{"formula": "Si(111), with one Cl on each top Si atom", "case": "F atom (bonded to Si of the surface; F-surface Si 1.60 Å) of reacted F2 (split into 2 × F (on Si)), coverage 0.87 per nm²", "xc": "r²SCAN on r²SCAN+rVV10 geometries", "remark": "other products may be lower", "Bader charge of F (ground state) [e]": -0.84, "Bader charge of F (with the core hole, counting its charge) [e]": -0.05, "adsorbate's gain of Bader electrons with the core hole (which overstates the charge transfer)": 0.21}
{"formula": "hydroxylated wurtzite ZnO(0001), with 5.6 bridging OH per nm²", "case": "F atom (bonded to Zn of the surface; accepting 2 H bonds from O) of reacted NF3 (split into NO (with O from the slab, on O) and 3 × F (on Zn)), coverage 0.92 per nm²", "xc": "r²SCAN on r²SCAN+rVV10 geometries", "remark": "the slab has an unscreened polarization field; other products may be lower", "Bader charge of F (ground state) [e]": -0.79, "Bader charge of F (with the core hole, counting its charge) [e]": -0.02, "adsorbate's gain of Bader electrons with the core hole (which overstates the charge transfer)": 0.19}
{"formula": "pristine Mo(110)", "case": "F atom (bonded to Ti, and to Mo of the surface; one of 3 alike) of intact adsorbed TiF4, coverage 0.89 per nm²", "xc": "r²SCAN on r²SCAN+rVV10 geometries", "Bader charge of F (ground state) [e]": -0.72, "Bader charge of F (with the core hole, counting its charge) [e]": -0.05, "adsorbate's gain of Bader electrons with the core hole (which overstates the charge transfer)": 0.53}
{"formula": "F-terminated m-HfO2(-111) (18.3 F nm⁻²)", "case": "surface F atom (bonded to 3 Hf; 3.6 Å below the adsorbate-free surface's top heavy atom; one of 2 alike) beside intact adsorbed AlMe3, coverage 0.76 per nm²", "xc": "r²SCAN on r²SCAN+rVV10 geometries", "remark": "the surface is metastable, as it has a lower form; partly dissociated, with a bond stretched by over 18%; at best metastable, as a reacted form is lower; a bond of the surface opens", "Bader charge of F (ground state) [e]": -0.78, "Bader charge of F (with the core hole, counting its charge) [e]": -0.06, "range of the initial-state F 1s shifts over the like atoms (highest less lowest) [eV]": 0.22}
{"formula": "hydroxyl-covered monoclinic ZrO2(-111) with a bridging OH density of 4.5 × 10¹⁴ cm⁻²", "case": "F atom (bonded to N; one of 3 alike) of intact adsorbed NF3, coverage 0.75 per nm²", "xc": "r²SCAN on r²SCAN+rVV10 geometries", "remark": "at best metastable, as a reacted form is lower; less sure, as electrons probably drifted into a level that the hole pulls down", "Bader charge of F (with the core hole, counting its charge) [e]": 0.19, "adsorbate's gain of Bader electrons with the core hole (which overstates the charge transfer)": 0.34}
{"formula": "fluorinated (111) surface of cubic bixbyite In2O3 with 3.4 bridging F atoms per nm²", "case": "F atom (in F5Mo; bonded to Mo, and to In of the surface; F-Mo 2.08 Å, F-surface In 2.12 Å) of reacted MoF6 (split into F5MoO (with O from the slab, on In) and F (on In)), coverage 0.56 per nm²", "xc": "r²SCAN on r²SCAN+rVV10 geometries", "remark": "other products may be lower", "Bader charge of F (ground state) [e]": -0.74, "Bader charge of F (with the core hole, counting its charge) [e]": -0.01, "adsorbate's gain of Bader electrons with the core hole (which overstates the charge transfer)": 0.30}
{"formula": "zircon-type HfO4Si", "case": "complex of a vacant hafnium site and fluorine at the oxygen position (VHf–FO), charge -3, atom: F with 1 Si at 1.62 Å and 1 Hf at 2.40 Å, part of the defect", "xc": "r2SCAN meta-GGA", "Bader charge of F (ground state) [e]": -0.84}
{"formula": "bare GaN(10-10)", "case": "F atom (bonded to Mo; F-Mo 1.85 Å) of intact adsorbed MoF6, coverage 1.01 per nm²", "xc": "r²SCAN on r²SCAN+rVV10 geometries", "remark": "less sure, as electrons probably drifted into a level that the hole pulls down", "Bader charge of F (with the core hole, counting its charge) [e]": 0.06, "adsorbate's gain of Bader electrons with the core hole (which overstates the charge transfer)": 0.55}
{"formula": "AlN(0001) with NH2 (θ = 3/4) and NH3 (θ = 1/4) coadsorbed on separate top-layer Al atoms", "case": "F atom (in ClF, which has no bond to the surface; bonded to Cl) of reacted ClF3 (split into ClF2 (with no bond to the surface) and F (on H)), coverage 1.00 per nm²", "xc": "r²SCAN on r²SCAN+rVV10 geometries", "remark": "the slab has an unscreened polarization field; other products may be lower", "Bader charge of F (ground state) [e]": -0.50}
{"formula": "clean β-Ga2O3(010) slab", "case": "F atom (bonded to 2 Ga of the surface; one of 3 alike) of reacted NF3 (split into NO (with O from the slab, with no bond to the surface) and 3 × F (on Ga)), coverage 0.73 per nm²", "xc": "r²SCAN on r²SCAN+rVV10 geometries", "remark": "the surface is metastable, as it has a lower form; other products may be lower", "Bader charge of F (ground state) [e]": -0.76, "Bader charge of F (with the core hole, counting its charge) [e]": -0.02, "adsorbate's gain of Bader electrons with the core hole (which overstates the charge transfer)": 0.23, "range of the initial-state F 1s shifts over the like atoms (highest less lowest) [eV]": 0.24}
{"formula": "pristine (101) facet of anatase TiO2", "case": "F atom (bonded to Si, and to Ti of the surface; one of 2 alike) of intact adsorbed SiF4, coverage 0.86 per nm²", "xc": "r²SCAN on r²SCAN+rVV10 geometries", "remark": "at best metastable, as a reacted form is lower", "Bader charge of F (ground state) [e]": -0.81, "Bader charge of F (with the core hole, counting its charge) [e]": -0.03, "adsorbate's gain of Bader electrons with the core hole (which overstates the charge transfer)": 0.17}
{"formula": "cubic O3Sc2", "case": "complex of fluorine at the oxygen position and fluorine at the oxygen position (FO–FO), charge -2, atom: F with 3 Sc at 2.13 to 2.19 Å, 1 F at 2.38 Å and 3 O at 2.40 to 2.74 Å, part of the defect", "xc": "r2SCAN meta-GGA", "remark": "leaves out electrons in basins with no nucleus", "Bader charge of F (ground state) [e]": -0.83}